formula, symmetry, case, method, remark, result
CaCuO2, Cmcm, "(001) surface, 7.7 Å film", r2SCAN+D3(BJ)-ATM, -, VBM depth below vacuum 4.27 eV
tetragonal Ga3Nb4V, I4/mcm, -, MACE-MPA-0 (machine-learned potential), without LO-TO splitting, highest phonon wavenumber at q = 0 (without LO–TO splitting) 293 cm^-1
monoclinic Ag3Mg2Sc3, C2/m, "neutral Ag monovacancy (VAg) (14-fold site), 32-atom cell", HSE06, -, density of states N(E) averaged over approximately E_F ± 0.4 eV 0.566 states/eV per atom
tetragonal Nb2ScSi2, P4/mbm, "neutral antisite Nb on the Sc sublattice (NbSc), 30-atom cell, from the pure elements", PET-OMat-S (machine-learned potential), -, formation energy 0.35 eV
monoclinic Cd2MnO6Sb, C2/m, "In substitutional on Cd (InCd), 1 in 8", DD-RSH-CAM, not the ground state; doubtful: the cell's symmetry or starting geometry may have kept it from a lower structure, maximum spin magnetic moment on a single atom 4.050 μ_B
orthorhombic AgGaS2(010) surface, Pmn21, 15.8 Å film, r2SCAN, -, surface formation energy 0.31 J/m²
monoclinic HfSi2, C2/c, "Co substitutional on Si (CoSi) (next to 4 Hf and 4 Si), 1 in 20", r2SCAN, -, cell length a 3.664 Å; cell parameter along the b axis 14.44 Å; unit-cell parameter c 3.641 Å; average distance from the dopant site to its 8 nearest neighbors 2.629 Å; relative change in mean atomic volume -0.850 %
tetragonal Fe2MnNi2Pd(110) surface, P4mm, 3.7 Å film, PBEsol, -, electron work function 4.67 eV
AlC2Zr3 MAX phase, -, "Sr substitutional on Zr (SrZr) (6-fold site), 1 in 18", SevenNet-l3i5 (machine-learned potential), -, substitution energy E_sub 4.86 eV
rhombohedral Ag4BaMg2Zn, R-3m, -, PBEsol, -, lowest optical-branch frequency at the BZ center (negative for an imaginary mode) 38.34 cm^-1
rhombohedral Co3Fe2Ni2(11-20) surface, R3m, 3.7 Å film, PBEsol, -, magnetic moment 1.77 μB/atom
Nb2Ni2GeSi, Pmc21, "(010) surface, 14.2 Å film", vdW-DF-cx, -, density of states N(E) averaged over approximately E_F ± 0.2 eV 0.779 states/eV per atom
IO2PbSb, -, "slab model of the (110) surface, about 11 Å thick (on the ordered crystal's own axes)", rMS-RPBEl, -, calculated bandgap energy 2.52 eV
YMnC2, P63/mmc, "Cl substituting for C, 1 in 16", r2SCAN, -, density of states N(E) averaged over approximately E_F ± 0.4 eV 0.322 states/eV per atom; spin polarization near E_F 19.50 %; total spin magnetic moment of the cell 21.36 μ_B; maximum spin magnetic moment on a single atom 3.005 μ_B
Co7Ge2Si2, P3m1, "neutral Si vacancy (8-fold site), 33-atom cell, from the pure elements", PBEsol, -, formation energy 2.14 eV
monoclinic Co2NiSe4(001) surface, -, 10.5 Å film, PBEsol+DMFT, -, largest local d moment surviving at long times in the paramagnet 0.539 μ_B; max. instantaneous d moment 1.536 μ_B; quasiparticle mass enhancement 1.514
trigonal Pt4SSe7, P3m1, "Br substitutional on Se (BrSe) (site 1 of 7), 1 in 21", vdW-DF-cx, -, density of states N(E) averaged over approximately E_F ± 0.4 eV 0.285 states/eV per atom
trigonal F6NaRhSr, P312, "neutral F monovacancy (VF), 27-atom cell", r2SCAN+D3(BJ), -, total spin magnetic moment of the cell 1 μ_B; maximum spin magnetic moment on a single atom 0.666 μ_B
hexagonal HfN2Ti(11-20) surface, P63/mmc, 6.1 Å film, HSE12, doubtful: it includes the strain energy of another functional's geometry, surface formation energy 2.71 J/m²
TmZnSn2, P4/nmm, "(101) surface, 4.0 Å film", PBEsol, -, magnetic moment 0.32 μB/atom
Ni3AuSb8, R-3, -, r2SCAN+rVV10, -, density of states N(E) averaged over approximately E_F ± 0.4 eV 0.362 states/eV per atom
tetragonal Al8CaCu4, I4/mmm, -, r2SCAN, -, average volume per atom 15.1 Å^3/atom
monoclinic AsGa2In3Sb4(010) surface, Cm, 4.4 Å film, HSE06, doubtful: it includes the strain energy of another functional's geometry, surface formation energy 0.37 J/m²
orthorhombic GeN2Sc8Sn3, Amm2, -, HSE03, -, calculated bandgap energy 0.00 eV
brannerite O6Ti2U, -, -, r2SCAN, -, magnetic moment 0.22 μB/atom
monoclinic C7Mo2NbTa4, Cm, "W substitutional on Mo (WMo) (site 1 of 2), 1 in 6", r2SCAN+rVV10, -, substitution energy E_sub 0.19 eV
rhombohedral C4Ti2VW, R-3m, "Fe substitutional on W (Fe_{W}), 1 in 4", HSE06, -, density of states N(E) averaged over approximately E_F ± 0.4 eV 0.232 states/eV per atom
CuPt-ordered AsIn2P, -, "Ga substitutional on In (GaIn) (next to 3 As and 1 P), 1 in 14", PBEsol, -, substitution energy E_sub -0.29 eV
monoclinic Nb4Ti, C2/m, -, OFR2, -, density of states N(E) averaged over approximately E_F ± 0.2 eV 1.461 states/eV per atom
trigonal CHfNTa, P3m1, "O substitutional on C (OC), 1 in 9", r2SCAN, -, cell length a 3.102 Å; unit-cell parameter c 5.451 Å; average distance from the dopant site to its 6 nearest neighbors 2.297 Å; relative change in mean atomic volume -0.203 %
In3GaTe4, Cmmm, "neutral Te-on-Ga antisite, 32-atom cell", HSE06, -, density of states N(E) averaged over approximately E_F ± 0.4 eV 0.366 states/eV per atom
rhombohedral La2O6VZn(11-20) surface, R-3, 8.4 Å film, HSE06, -, E_vac − E_CBM 2.68 eV